[r2SCAN+rVV10] K2Gd2Sb2Se9 in C2/m: mean Bader basin volume V_Bader of K = 20.9 Å3, mean Bader basin volume V_Bader of Gd = 17.1 Å3, mean Bader basin volume V_Bader of Sb = 23.2 Å3, mean Bader basin volume V_Bader of Se = 32.6 Å3
[r2SCAN+rVV10] Cs3I2Cl in P-3m1: mean Bader basin volume V_Bader of Cs = 41.5 Å3, mean Bader basin volume V_Bader of I = 63.1 Å3, mean Bader basin volume V_Bader of Cl = 41.1 Å3
[r2SCAN] tetragonal InNbRu₂ in P4/mmm, #123: mean Bader basin volume V_Bader of Ru = 18.2 Å3, mean Bader basin volume V_Bader of Nb = 12.5 Å3, mean Bader basin volume V_Bader of In = 15.6 Å3
[r2SCAN] orthorhombic Al₆YCa in Pmm2, #25: mean Bader basin volume V_Bader of Ca = 14.1 Å3, mean Bader basin volume V_Bader of Y = 17.4 Å3, mean Bader basin volume V_Bader of Al = 21.8 Å3
[r2SCAN] tetragonal Ga₇PtLa₂ in P4mm, #99: mean Bader basin volume V_Bader of La = 22.8 Å3, mean Bader basin volume V_Bader of Pt = 25.3 Å3, mean Bader basin volume V_Bader of Ga = 18.7 Å3
[r2SCAN] hexagonal Ti₅BBi₃ in P6₃/mcm, #193: mean Bader basin volume V_Bader of Ti = 12.0 Å3, mean Bader basin volume V_Bader of B = 14.7 Å3, mean Bader basin volume V_Bader of Bi = 29.6 Å3
[r2SCAN+rVV10] monoclinic C₁₀H₁₀F₂N₂O₄ in P2₁, #4: mean Bader basin volume V_Bader of C = 7.3 Å3, mean Bader basin volume V_Bader of H = 5.1 Å3, mean Bader basin volume V_Bader of O = 16.0 Å3, mean Bader basin volume V_Bader of N = 12.6 Å3, mean Bader basin volume V_Bader of F = 14.9 Å3
[r2SCAN+rVV10] hexagonal RaAs in P6̄2m, #189: mean Bader basin volume V_Bader of Ra = 35.9 Å3, mean Bader basin volume V_Bader of As = 41.7 Å3
[r2SCAN+U] NaGdCu6O8 in Pm-3: mean Bader basin volume V_Bader of Na = 7.1 Å3, mean Bader basin volume V_Bader of Gd = 12.8 Å3, mean Bader basin volume V_Bader of Cu = 10.3 Å3, mean Bader basin volume V_Bader of O = 11.2 Å3
[r2SCAN] hexagonal GaZn₃NdBaO₇ in P6₃mc, #186: mean Bader basin volume V_Bader of Ba = 26.1 Å3, mean Bader basin volume V_Bader of Nd = 16.5 Å3, mean Bader basin volume V_Bader of Zn = 10.9 Å3, mean Bader basin volume V_Bader of Ga = 8.8 Å3, mean Bader basin volume V_Bader of O = 14.8 Å3
[r2SCAN+rVV10] monoclinic C₆H₁₉N₄O₇P in P2₁, #4: mean Bader basin volume V_Bader of C = 6.5 Å3, mean Bader basin volume V_Bader of H = 3.7 Å3, mean Bader basin volume V_Bader of P = 2.9 Å3, mean Bader basin volume V_Bader of O = 17.4 Å3, mean Bader basin volume V_Bader of N = 14.8 Å3
[r2SCAN] tetragonal Ag₂MgSb in I4/mmm, #139: mean Bader basin volume V_Bader of Mg = 6.5 Å3, mean Bader basin volume V_Bader of Ag = 21.8 Å3, mean Bader basin volume V_Bader of Sb = 29.9 Å3